Calculated properties

RbZr2O2N (P6_3/mmc) by r²SCAN -> volume 14 Å³ per atom